Calculated properties

We ran RPBE//rev-vdW-DF2 on CH3CH(CH3)OH adsorbed on Ir(111) precovered with 1.9 (MeCp) per nm² (1.61 nm² cell) (remark: the same calculation in rev-vdW-DF2 missed its lab check on clean surfaces; the clean surface's cell may differ in width; it binds differently on the clean surface) and found that its change in adsorption energy from the clean surface (positive if weaker) is 0.18 eV.

We ran r2SCAN+rVV10//rev-vdW-DF2 on MoBr4 adsorbed on Mo(110) precovered with 10.7 H per nm² (1.12 nm² cell) (remark: the same calculation in rev-vdW-DF2 missed its lab check on clean surfaces; it may split as it lands; an adsorbed state may be short-lived) and found that its change in adsorption energy from the clean surface (positive if weaker) is 1.47 eV.

We ran optB88-vdW//rev-vdW-DF2 on CH₂ on Rh(111) + 2.5 Me-amd/nm² precoverage (1.57 nm² cell, Me-amd: N,N'-dimethylacetamidinate) (remark: the same calculation in rev-vdW-DF2 missed its lab check on clean surfaces; the clean surface's cell may differ in width) and found that its change in adsorption energy from the clean surface (positive if weaker) is 0.06 eV.

When SiH3 adsorbed on Si-terminated IrSi(011) (axes b < a < c) precovered with 15.3 Si per nm² (1.57 nm² cell) is calculated with rev-vdW-DF2 (remark: this method missed its lab check on clean surfaces; an adsorbed state may be short-lived; the layer is metastable), the change in adsorption energy from the clean surface (positive if weaker) is 0.50 eV.

We ran r2SCAN+rVV10//rev-vdW-DF2 on SiH₃N(CH₃)₂/NiSi(111) (Ni/Si termination, acac precoverage 1.9 × 10¹⁴ cm⁻²) (1.54 nm² cell, acac: acetylacetonate) (remark: the same calculation in rev-vdW-DF2 missed its lab check on clean surfaces; an adsorbed state may be short-lived; it may split as it lands; the clean surface's cell may differ in width; it binds differently on the clean surface) and found that its change in adsorption energy from the clean surface (positive if weaker) is 0.85 eV.

We ran rev-vdW-DF2 on Ru(C2H5)Cp(CO)2 adsorbed on Ru(0001) precovered with 5.0 O per nm² (slab cell with a surface area of 1.59 nm²) (remark: this method missed its lab check on clean surfaces) and found that its change in adsorption energy from the clean surface (positive if weaker) is 0.56 eV.

When Cu(P(CH3)3)(acac) adsorbed on Al-terminated θ-CuAl2(001) precovered with 21.9 Cu per nm² (1.83 nm² cell, acac: acetylacetonate) is calculated with rev-vdW-DF2 (remark: this method missed its lab check on clean surfaces; the surface itself rearranges; a bond is so stretched that an adsorbate may be little more than its pieces; the layer rearranges into a lower form than its reference; an adsorbed state may be short-lived; it may split as it lands; the layer is metastable; the clean surface was searched harder than the layer), the change in adsorption energy from the clean surface (positive if weaker) is 0.90 eV.

We ran rev-vdW-DF2 on SiH2I2 adsorbed on Ru/Si-terminated CsCl-type RuSi(110) precovered with 16.5 Ru per nm² (slab cell with a surface area of 0.97 nm²) (remark: this method missed its lab check on clean surfaces; the program warned about an electronic state; an adsorbed state may be short-lived; it may split as it lands; it binds differently on the clean surface) and found that its change in adsorption energy from the clean surface (positive if weaker) is 0.33 eV.